Computed values

Compound & Space group & Theory & Result \\
\hline
cubic RhSbF$_6$ & Fm$\bar{3}$m & DFT (r2SCAN) & electrons per atom (filled shells, Rh 4d) 7.1; band centre from the valence band top (filled shells, Rh 4d) -1.41 eV; electrons per atom (filled shells, Sb 5s) 1.7; band centre from the valence band top (filled shells, Sb 5s) -5.67 eV; electrons per atom (filled shells, Sb 5p) 0.9; band centre from the valence band top (filled shells, Sb 5p) -6.31 eV \\
tetragonal CaAgSeF & P4/nmm & DFT (r2SCAN) & electrons per atom (filled shells, Ag 4d) 9.9; band centre from the valence band top (filled shells, Ag 4d) -3.71 eV; electrons per atom (filled shells, Se 4p) 5.1; band centre from the valence band top (filled shells, Se 4p) -2.18 eV; electrons per atom (filled shells, F 2p) 5.8; band centre from the valence band top (filled shells, F 2p) -5.68 eV \\
rhombohedral Ti$_2$Ni$_3$In$_2$ & R$\bar{3}$m & DFT (r2SCAN) & electrons per atom (filled shells, In 5p) 2.5; band centre from the Fermi level (filled shells, In 5p) -3.59 eV \\
monoclinic Na$_2$LiGaF$_6$ & P2$_1$/c & DFT (r2SCAN) & electrons per atom (filled shells, Ga 4s) 0.4; band centre from the valence band top (filled shells, Ga 4s) -4.44 eV; electrons per atom (filled shells, Ga 4p) 0.6; band centre from the valence band top (filled shells, Ga 4p) -2.54 eV; electrons per atom (filled shells, F 2p) 5.7; band centre from the valence band top (filled shells, F 2p) -1.06 eV \\
LiUBrF4 & C2/m & r2SCAN+U & electrons per atom (filled shells, F 2p) 5.5; band centre from the valence band top (filled shells, F 2p) -4.68 eV \\
tetragonal Cu$_3$In$_3$SiSe$_8$ & P$\bar{4}$ & r2SCAN+rVV10 & electrons per atom (filled shells, Cu 3d) 9.8; band centre from the valence band top (filled shells, Cu 3d) -1.66 eV; electrons per atom (filled shells, In 5s) 1.0; band centre from the valence band top (filled shells, In 5s) -6.58 eV; electrons per atom (filled shells, In 5p) 1.6; electrons per atom (filled shells, Si 3p) 2.3 \\
trigonal BaScPuO$_6$ & P$\bar{3}$1c & r2SCAN+U & electrons per atom (filled shells, Pu 5f) 4.7; band centre from the valence band top (filled shells, Pu 5f) -1.84 eV; electrons per atom (filled shells, O 2p) 4.7; band centre from the valence band top (filled shells, O 2p) -2.00 eV \\
Ni5Cu2Al & I4/mmm & DFT (r2SCAN) & electrons per atom (filled shells, Ni 3d) 8.9; band centre from the Fermi level (filled shells, Ni 3d) -1.95 eV; electrons per atom (filled shells, Cu 3d) 9.7; band centre from the Fermi level (filled shells, Cu 3d) -2.97 eV; electrons per atom (filled shells, Al 3p) 2.5; band centre from the Fermi level (filled shells, Al 3p) -4.34 eV \\
Sc6PdSb2 & P-62m & DFT (r2SCAN) & electrons per atom (filled shells, Sb 5p) 4.0; band centre from the Fermi level (filled shells, Sb 5p) -3.45 eV \\
monoclinic La$_2$WMoC$_3$ & Cm & DFT (r2SCAN) & electrons per atom (filled shells, La 5d) 2.1; electrons per atom (filled shells, La 4f) 0.2; band centre from the Fermi level (filled shells, La 4f) -1.87 eV; electrons per atom (filled shells, W 5d) 4.7; electrons per atom (filled shells, Mo 4d) 5.0; band centre from the Fermi level (filled shells, Mo 4d) -2.85 eV \\
monoclinic Na$_2$RuH$_2$F$_8$ & C2/m & DFT (r2SCAN) & electrons per atom (filled shells, Ru 4d) 5.6; band centre from the valence band top (filled shells, Ru 4d) -4.00 eV; electrons per atom (filled shells, H 1s) 0.3; band centre from the valence band top (filled shells, H 1s) -8.49 eV; electrons per atom (filled shells, F 2p) 5.6; band centre from the valence band top (filled shells, F 2p) -4.80 eV \\
orthorhombic Zr$_3$NiIr$_2$Zn$_2$Al & Amm2 & DFT (r2SCAN) & electrons per atom (filled shells, Zn 3d) 9.9; band centre from the Fermi level (filled shells, Zn 3d) -7.20 eV; electrons per atom (filled shells, Al 3p) 2.4; band centre from the Fermi level (filled shells, Al 3p) -3.23 eV \\
monoclinic Ca$_2$Cu & C2/m & DFT (r2SCAN) & electrons per atom (filled shells, Cu 3d) 9.9; band centre from the Fermi level (filled shells, Cu 3d) -3.03 eV \\
rhombohedral C$_6$H$_{12}$PON$_3$ & R3m & r2SCAN+rVV10 & electrons per atom (filled shells, O 2p) 5.0; band centre from the valence band top (filled shells, O 2p) -3.47 eV; electrons per atom (filled shells, N 2p) 3.3; band centre from the valence band top (filled shells, N 2p) -4.28 eV \\
Ho5NiSb2 & Pnma & r2SCAN+rVV10 & electrons per atom (filled shells, Sb 5p) 3.8; band centre from the Fermi level (filled shells, Sb 5p) -3.25 eV \\
LiScNiSn & F-43m & DFT (r2SCAN) & electrons per atom (filled shells, Sn 5p) 3.6; band centre from the valence band top (filled shells, Sn 5p) -2.96 eV \\
monoclinic Zr$_3$Ti$_2$ & C2/c & DFT (r2SCAN) & electrons per atom (filled shells, Zr 4d) 3.2; band centre from the Fermi level (filled shells, Zr 4d) -1.55 eV; electrons per atom (filled shells, Ti 3d) 2.8; band centre from the Fermi level (filled shells, Ti 3d) -1.23 eV \\
monoclinic Sr$_3$Fe$_2$TcO$_9$ & C2/m & r2SCAN+U & electrons per atom (filled shells, Fe 3d) 5.7; band centre from the Fermi level (filled shells, Fe 3d) -6.04 eV; electrons per atom (filled shells, Tc 4d) 4.4; band centre from the Fermi level (filled shells, Tc 4d) -5.66 eV; electrons per atom (filled shells, O 2p) 5.1; band centre from the Fermi level (filled shells, O 2p) -3.41 eV \\
orthorhombic YCo$_2$Al$_3$ & Imma & DFT (r2SCAN) & electrons per atom (filled shells, Y 4d) 2.1; band centre from the Fermi level (filled shells, Y 4d) -2.36 eV; electrons per atom (filled shells, Co 3d) 7.9; band centre from the Fermi level (filled shells, Co 3d) -2.13 eV; electrons per atom (filled shells, Al 3p) 2.4; band centre from the Fermi level (filled shells, Al 3p) -3.48 eV \\
rhombohedral SrGa$_2$Sb$_2$ & R$\bar{3}$m & r2SCAN+rVV10 & electrons per atom (filled shells, Ga 4s) 1.1; band centre from the Fermi level (filled shells, Ga 4s) -7.37 eV; electrons per atom (filled shells, Ga 4p) 2.0; electrons per atom (filled shells, Sb 5s) 1.5; band centre from the Fermi level (filled shells, Sb 5s) -10.03 eV; electrons per atom (filled shells, Sb 5p) 3.9 \\
AgTeCl5 & Cc & r2SCAN+rVV10 & electrons per atom (filled shells, Ag 4d) 9.9; band centre from the valence band top (filled shells, Ag 4d) -1.60 eV; electrons per atom (filled shells, Te 5s) 1.9; band centre from the valence band top (filled shells, Te 5s) -11.26 eV; electrons per atom (filled shells, Te 5p) 2.7; electrons per atom (filled shells, Cl 3p) 5.4 \\
tetragonal ZrTi$_2$Al & P4/mmm & DFT (r2SCAN) & electrons per atom (filled shells, Zr 4d) 3.4; band centre from the Fermi level (filled shells, Zr 4d) -1.76 eV; electrons per atom (filled shells, Ti 3d) 2.8; band centre from the Fermi level (filled shells, Ti 3d) -1.46 eV; electrons per atom (filled shells, Al 3p) 2.5; band centre from the Fermi level (filled shells, Al 3p) -2.49 eV \\
monoclinic Mg$_2$Cu$_2$Si & C2/c & DFT (r2SCAN) & electrons per atom (filled shells, Cu 3d) 9.8; band centre from the Fermi level (filled shells, Cu 3d) -3.83 eV; electrons per atom (filled shells, Si 3p) 4.0; band centre from the Fermi level (filled shells, Si 3p) -3.71 eV \\
monoclinic Rh$_4$Ge$_3$As & Pm & DFT (r2SCAN) & electrons per atom (filled shells, As 4s) 1.6; band centre from the Fermi level (filled shells, As 4s) -11.96 eV; electrons per atom (filled shells, As 4p) 3.3; band centre from the Fermi level (filled shells, As 4p) -4.50 eV \\
tetragonal CaInSb & I4/mmm & r2SCAN+rVV10 & electrons per atom (filled shells, In 5s) 1.4; band centre from the Fermi level (filled shells, In 5s) -4.61 eV; electrons per atom (filled shells, In 5p) 1.9; electrons per atom (filled shells, Sb 5s) 1.7; band centre from the Fermi level (filled shells, Sb 5s) -8.90 eV; electrons per atom (filled shells, Sb 5p) 4.2 \\
ScGeTe & P4/nmm & DFT (r2SCAN) & electrons per atom (filled shells, Sc 3d) 1.9; band centre from the Fermi level (filled shells, Sc 3d) -1.97 eV; electrons per atom (filled shells, Ge 4s) 1.5; band centre from the Fermi level (filled shells, Ge 4s) -8.03 eV; electrons per atom (filled shells, Ge 4p) 2.8; electrons per atom (filled shells, Te 5s) 1.8 \\
AgH4F5 & I41/a & DFT (r2SCAN) & electrons per atom (filled shells, Ag 4d) 10; band centre from the valence band top (filled shells, Ag 4d) -0.39 eV; electrons per atom (filled shells, H 1s) 0.3; band centre from the valence band top (filled shells, H 1s) -7.80 eV; electrons per atom (filled shells, F 2p) 5.6; band centre from the valence band top (filled shells, F 2p) -4.53 eV \\
orthorhombic YCuGa$_2$ & Cmcm & DFT (r2SCAN) & electrons per atom (filled shells, Y 4d) 2.2; band centre from the Fermi level (filled shells, Y 4d) -2.66 eV; electrons per atom (filled shells, Cu 3d) 9.7; band centre from the Fermi level (filled shells, Cu 3d) -3.60 eV; electrons per atom (filled shells, Ga 4s) 1.1; band centre from the Fermi level (filled shells, Ga 4s) -6.86 eV \\
monoclinic Y$_4$GeAsTe$_2$ & P2/m & r2SCAN+rVV10 & electrons per atom (filled shells, Y 4d) 2.0; electrons per atom (filled shells, Ge 4s) 1.4; band centre from the Fermi level (filled shells, Ge 4s) -8.43 eV; electrons per atom (filled shells, Ge 4p) 3.3; band centre from the Fermi level (filled shells, Ge 4p) -1.95 eV; electrons per atom (filled shells, As 4s) 1.5 \\
trigonal LaYGeCl$_2$ & P3m1 & r2SCAN+rVV10 & electrons per atom (filled shells, La 5d) 1.8; band centre from the valence band top (filled shells, La 5d) -2.57 eV; electrons per atom (filled shells, La 4f) 0.2; band centre from the valence band top (filled shells, La 4f) -1.67 eV; electrons per atom (filled shells, Y 4d) 1.7; band centre from the valence band top (filled shells, Y 4d) -2.49 eV \\
YRuIr2B & P4/mmm & DFT (r2SCAN) & electrons per atom (filled shells, B 2p) 2.6; band centre from the Fermi level (filled shells, B 2p) -5.00 eV \\
orthorhombic RbCuZnSe$_2$ & Cmme & r2SCAN+rVV10 & electrons per atom (filled shells, Se 4p) 5.1; band centre from the valence band top (filled shells, Se 4p) -2.67 eV \\